{"compound": "Ba2EuUO6", "space_group": "P2_1/c, monoclinic", "method": "DFT (r2SCAN)", "nearest neighbours (U–O) [Å]": 2.13, "nearest neighbours (Eu–O) [Å]": 2.36, "nearest neighbours (Ba–O) [Å]": 2.69}
{"compound": "CmAg5", "space_group": "F-43m, cubic", "method": "DFT (r2SCAN)", "nearest neighbours (Ag–Ag) [Å]": 2.75, "nearest neighbours (Cm–Ag) [Å]": 3.24}
{"compound": "Y6Ru5In", "space_group": "Cmmm", "method": "DFT (r2SCAN)", "nearest neighbours (Y–Ru) [Å]": 2.89, "nearest neighbours (Y–In) [Å]": 3.06}
{"compound": "Ca4PtGa", "space_group": "C2/c, monoclinic", "method": "DFT (r2SCAN)", "nearest neighbours (Ca–Pt) [Å]": 2.95, "nearest neighbours (Ca–Ga) [Å]": 3.13}
{"compound": "Nb9W", "space_group": "P21/m", "method": "DFT (r2SCAN)", "nearest neighbours (Nb–W) [Å]": 2.78, "nearest neighbours (Nb–Nb) [Å]": 2.82}
{"compound": "Cs2TlLaBr6", "space_group": "P2_1/c, monoclinic", "method": "r2SCAN+rVV10", "nearest neighbours (La–Br) [Å]": 2.93, "nearest neighbours (Tl–Br) [Å]": 3.21, "nearest neighbours (Cs–Br) [Å]": 3.60}
{"compound": "La6Zn23", "space_group": "Fm-3m", "method": "DFT (r2SCAN)", "nearest neighbours (Zn–Zn) [Å]": 2.66, "nearest neighbours (La–Zn) [Å]": 3.10}
{"compound": "La2Cu3AlGe4", "space_group": "P-4m2, tetragonal", "method": "DFT (r2SCAN)", "nearest neighbours (Cu–Ge) [Å]": 2.43, "nearest neighbours (Al–Ge) [Å]": 2.57, "nearest neighbours (La–Ge) [Å]": 3.23}
{"compound": "YPdZn", "space_group": "P-62m, hexagonal", "method": "DFT (r2SCAN)", "nearest neighbours (Pd–Zn) [Å]": 2.64, "nearest neighbours (Y–Pd) [Å]": 2.93}
{"compound": "Ca2Cu2In", "space_group": "Immm, orthorhombic", "method": "DFT (r2SCAN)", "nearest neighbours (Cu–Cu) [Å]": 2.47, "nearest neighbours (Cu–In) [Å]": 2.72, "nearest neighbours (Ca–Cu) [Å]": 3.08}
{"compound": "Ni5GeP", "space_group": "P4/mmm, tetragonal", "method": "DFT (r2SCAN)", "nearest neighbours (Ni–P) [Å]": 2.22, "nearest neighbours (Ni–Ge) [Å]": 2.51, "nearest neighbours (Ni–Ni) [Å]": 2.51}
{"compound": "Hf4PN3", "space_group": "P6_3/mmc, hexagonal", "method": "DFT (r2SCAN)", "nearest neighbours (Hf–N) [Å]": 2.23, "nearest neighbours (Hf–P) [Å]": 2.59}
{"compound": "AgScS2", "space_group": "R3m", "method": "DFT (r2SCAN)", "nearest neighbours (Ag–S) [Å]": 2.42, "nearest neighbours (Sc–S) [Å]": 2.55}
{"compound": "cubic inverse perovskite Ca3SiO", "method": "DFT (r2SCAN)", "nearest neighbours (Ca–O) [Å]": 2.35, "nearest neighbours (Ca–Si) [Å]": 3.32}
{"compound": "PtAgAu6", "space_group": "P4/mmm, tetragonal", "method": "DFT (r2SCAN)", "nearest neighbours (Au–Au) [Å]": 2.86, "nearest neighbours (Ag–Au) [Å]": 2.88, "nearest neighbours (Pt–Au) [Å]": 2.88}
{"compound": "Y3Pd7Ge2", "space_group": "I4/mmm, tetragonal", "method": "DFT (r2SCAN)", "nearest neighbours (Pd–Ge) [Å]": 2.47, "nearest neighbours (Y–Pd) [Å]": 2.83}
{"compound": "Y5RuRh2", "space_group": "Pbam, orthorhombic", "method": "DFT (r2SCAN)", "nearest neighbours (Y–Ru) [Å]": 2.71, "nearest neighbours (Y–Rh) [Å]": 2.89}
{"compound": "TlCo2SnCl8", "space_group": "R-3, rhombohedral", "method": "r2SCAN+U+rVV10", "nearest neighbours (Co–Cl) [Å]": 2.20, "nearest neighbours (Sn–Cl) [Å]": 2.61, "nearest neighbours (Tl–Cl) [Å]": 3.57}
{"compound": "La2MgNi3As4", "space_group": "P-4m2, tetragonal", "method": "DFT (r2SCAN)", "nearest neighbours (Ni–As) [Å]": 2.38, "nearest neighbours (Mg–As) [Å]": 2.59, "nearest neighbours (La–As) [Å]": 3.16}
{"compound": "Ba2MnInS5", "space_group": "Cmc2_1, orthorhombic", "method": "r2SCAN+rVV10", "nearest neighbours (Mn–S) [Å]": 2.22, "nearest neighbours (In–S) [Å]": 2.48, "nearest neighbours (Ba–S) [Å]": 3.11}
{"compound": "Mg4NiBi", "space_group": "Immm, orthorhombic", "method": "DFT (r2SCAN)", "nearest neighbours (Ni–Ni) [Å]": 2.29, "nearest neighbours (Mg–Ni) [Å]": 2.50, "nearest neighbours (Mg–Bi) [Å]": 3.00}
{"compound": "Na2Bi4O7", "space_group": "C2/c, monoclinic", "method": "DFT (r2SCAN)", "nearest neighbours (Bi–O) [Å]": 2.06, "nearest neighbours (Na–O) [Å]": 2.30}
{"compound": "SrAgScTe3", "space_group": "P2_1/m, monoclinic", "method": "r2SCAN+rVV10", "nearest neighbours (Ag–Te) [Å]": 2.79, "nearest neighbours (Sc–Te) [Å]": 2.92, "nearest neighbours (Sr–Te) [Å]": 3.31}
{"compound": "LiCuCO3", "space_group": "Ibca, orthorhombic", "method": "DFT (r2SCAN)", "nearest neighbours (C–O) [Å]": 1.28, "nearest neighbours (Cu–O) [Å]": 1.84, "nearest neighbours (Li–O) [Å]": 2.00}
{"compound": "Hf2Zr2C3O", "space_group": "R-3m, rhombohedral", "method": "DFT (r2SCAN)", "nearest neighbours (Zr–C) [Å]": 2.25, "nearest neighbours (Hf–C) [Å]": 2.30, "nearest neighbours (Zr–O) [Å]": 2.39}
{"compound": "Pd2AuGa", "space_group": "P4/mmm, tetragonal", "method": "DFT (r2SCAN)", "nearest neighbours (Pd–Ga) [Å]": 2.59, "nearest neighbours (Pd–Au) [Å]": 2.88}
{"compound": "CaPdAu6", "space_group": "P4/mmm", "method": "DFT (r2SCAN)", "nearest neighbours (Au–Au) [Å]": 2.85, "nearest neighbours (Pd–Au) [Å]": 2.91, "nearest neighbours (Ca–Au) [Å]": 2.94}
{"compound": "YSc3Pt4", "space_group": "P4/mmm, tetragonal", "method": "DFT (r2SCAN)", "nearest neighbours (Sc–Pt) [Å]": 2.84, "nearest neighbours (Y–Pt) [Å]": 2.94}
{"compound": "C15H13N3", "space_group": "P-1, triclinic", "method": "r2SCAN+rVV10", "nearest neighbours (C–H) [Å]": 1.08, "nearest neighbours (C–N) [Å]": 1.32}
{"compound": "TiSb2", "space_group": "C2/m, monoclinic", "method": "DFT (r2SCAN)", "nearest neighbours (Ti–Sb) [Å]": 2.85}
{"compound": "ordered FrBr0.8Cl0.2", "space_group": "Immm, orthorhombic", "method": "r2SCAN+rVV10", "nearest neighbours (Fr–Cl) [Å]": 3.55, "nearest neighbours (Fr–Br) [Å]": 3.66}
{"compound": "La2Ni3Ru", "space_group": "R-3m, rhombohedral", "method": "DFT (r2SCAN)", "nearest neighbours (Ni–Ni) [Å]": 2.57, "nearest neighbours (Ni–Ru) [Å]": 2.65, "nearest neighbours (La–Ru) [Å]": 3.02}